DFT results

- perfect-lattice fcc Cu, tension normal to (11-1) at 0 K, lateral lattice fixed, no shear, smallest cell so no slip is possible, tensile stress positive: RPBE normal traction at 18% strain 18.4 GPa, normal traction at 21% strain 18.8 GPa, normal traction at 21.75% strain 18.8 GPa, normal traction at 22.5% strain 18.8 GPa, normal traction at 24% strain 18.7 GPa, normal traction at 27% strain 18.0 GPa